r2SCAN+rVV10, from the Fermi surface predicts that SrNi₂Ge (space group P6₃/mmc, No. 194) has a mean plasma frequency of 5.29 eV.